Calculated properties

formula & case & method & remark & result \\
\hline
a-InGaZnO (In:Ga:Zn = 4:1:1) & In atom (bonded to 6 O; 3.79 Å from the defect) at an O vacancy (charge 0; the missing O was bonded to 3 In; nearest metals In at 1.5 Å, In at 2.3 Å, In at 2.8 Å, In at 3.8 Å and In at 3.9 Å) & r²SCAN & such values missed their lab check, which had only other elements; a learned potential made the glass; includes a lasting rearrangement of the glass; the sign means little, as η is near 1 & C_Q(¹¹⁵In) 191 MHz; quadrupole asymmetry parameter η 0.93 \\
α-Al$_2$O$_3$ & Ru$_{i}$ defect, charge +1, spin 1/2, about Ci symmetry, nucleus: Al with 6 O at 1.84 to 2.05 Å, 2.84 Å from the atom with the most spin, mean of 2 alike & PBEsol on HSE06 geometries & - & ²⁷Al quadrupolar coupling constant -1.88 MHz; site spin magnetisation (Voronoi-cell integration) -0.001 electrons \\
AlN (space group P63mc) doped with 1.3×10²¹ cm⁻³ Ge (2.78% of the Al sublattice) & without spin-orbit coupling, periodic arrangement of neutral dopant atoms, undoped bulk r2SCAN cell dimensions & HSE06 on r2SCAN geometries & not checked against measurements & calculated host E$_g$ without dopants 5.582 eV; calculated bandgap from the top of the filled bands to the bottom of the empty bands in the doped cell, on the sampled k-mesh 0.915 eV \\
interstitial H in amorphous In-Si-O with an In/Si atomic ratio of 5/1 & sample-averaged & r²SCAN & a learned potential made the glass; the activation energy is too high, to judge by measurements on In-Ga-Zn oxides & long-range migration enthalpy E$_m$ from the ground-state site, q = +1 1.36 eV \\